Simulation summary

According to HISS, RuNiCu (P4mm, tetragonal) (using the CoNiCu cell parameters) has a mean density of states in a window of roughly ±0.2 eV centred on E_F of 0.619 states/eV per atom.
At the DFT-r2SCAN level, Y2Rh2In (Immm, orthorhombic) shows a mean density of states in a window of roughly ±0.2 eV centred on E_F of 0.582 states/eV per atom.
According to DFT-PBEsol, HfNbMo2C4 (Pmm2, orthorhombic) has a mean density of states in a window of roughly ±0.2 eV centred on E_F of 0.435 states/eV per atom, a Voigt–Reuss–Hill shear modulus of 178.2 GPa, an isotropic Young's modulus in the Voigt–Reuss–Hill (VRH) scheme of 450.6 GPa, a Poisson's ratio (Hill) of 0.265, an aggregate compressional wave velocity V_P of 7.530 km s⁻¹ and a polycrystalline shear wave velocity of 4.260 km s⁻¹.
At the r²SCAN+rVV10 level, MoSSe (P21/m, monoclinic) (using the SnSSe cell parameters) shows a mean density of states in a window of roughly ±0.2 eV centred on E_F of 0.151 states/eV per atom, a near-E_F spin polarization of 99.37 % and a highest spin moment of any atom of 1.714 μB.
According to mBEEF, LaAuSeTe (R-3m) has a mean density of states in a window of roughly ±0.2 eV centred on E_F of 0.029 states/eV per atom.
According to r²SCAN+rVV10, tantalum ditelluride (R3m, rhombohedral) has a mean density of states in a window of roughly ±0.2 eV centred on E_F of 0.850 states/eV per atom and a ⟨v_F⟩ of 2.769 10⁵ m/s.
At the rev-vdW-DF2+SOC level, K2ZrRuO6 (Fm-3m, cubic) shows a mean density of states in a window of roughly ±0.2 eV centred on E_F of 0.491 states/eV per atom.
At the DFT-HSE06 level, SrNbO3 (R-3c) shows a mean density of states in a window of roughly ±0.2 eV centred on E_F of 0.229 states/eV per atom.